F at the Σ7 STGB (boundary plane (21-30), tilt axis [0001]) in hcp Ru (substitutional solute on the Ru site, 3.28 atoms nm⁻²) was studied in r²SCAN (remark: the solute changed the boundary's structure), where its shortest F–Ru interatomic distance equals 2.04 angstrom, its Q_Bader of solute F equals -0.72 e and its segregation-induced normal expansion of the grain boundary, relative to the undecorated boundary equals -0.27 angstrom.